At the PET-OMat-S (machine-learned potential) level, tetragonal Al₄PAs₂Sb in I4̄, #82 shows a C44 of 47.67 GPa, a maximum zone-centre vibrational frequency of the computational cell of 378.7 cm⁻¹, a Poisson's ratio νH in the Hill approximation of 0.260, an estimated Vickers hardness (empirical correlation) of 5.582 GPa, a polycrystalline P-wave velocity of 5.704 km s⁻¹ and a polycrystalline transverse sound velocity of 3.250 km s⁻¹.

According to HSE06, Ta15MoSi8 in Imm2 has a density of states within about 0.4 eV of the Fermi energy of 0.446 states/eV per atom.

According to PET-OMat-S (machine-learned potential), V7Fe6 in R-3m has a Hill-averaged shear modulus GH of 69.75 GPa, a Young's modulus (Voigt–Reuss–Hill average) of 183.7 GPa, a C11 of 302.7 GPa, a C12 of 135.7 GPa, a C13 of 110.7 GPa and a C33 of 213.0 GPa.

At the SOGGA11 level, As_C in triclinic RbC₂O₂ in P1̄, #2 (1/12 substitution) shows a theoretical largest energy gap near the Fermi level of 1.982 eV and a theoretical occupied-unoccupied gap of 0.375 eV.

At the mBEEF level, tetragonal YMnFeSi₂(100) in I4̄m2, #119 (3.8 Å thick) shows a net magnetic moment μ of 1.1 μB/atom.

At the HSE06 level, v_Co (q = 0) in monoclinic Sc₂Co₂Si in C2/m, #12 (35 atoms/cell) shows a density of states within about 0.4 eV of the Fermi energy of 0.573 states/eV per atom.

According to r2SCAN+SOC, Sn_Ti (site 2 of 2) in rhombohedral Zr₂Ti₄NbN₇ in R3̄m, #166 (8.33% Sn-doped) has a density of states within about 0.4 eV of the Fermi energy of 0.397 states/eV per atom.

At the PBEsol level, the (100) surface of SrMnSb2 in P4/nmm (8.7 Å film) (remark: not the ground state) shows a vacuum work function of 3.5 eV.

At the HSEsol+SOC level, tetragonal LaZnPO(101) in P4/nmm, #129 (7.3 Å thick) shows an electron affinity of 1.4 eV.

According to HSE06, monoclinic LaPbO₂Cl(001) in P2₁/m, #11 (15.8 Å thick) has a mean NN distance of 2.449 Å, a distance between the top and bottom atomic planes of the slab of 14.42 Å and a shortest interatomic distance of 2.252 Å.

According to AM05, monoclinic VNbO₄ in C2/m, #12 has a net magnetic moment μ of 0.3 μB/atom.

According to r2SCAN+rVV10, the (010) surface of LaScNiS3 in P21/m (7.5 Å film) has a VBM depth below vacuum of 4.0 eV.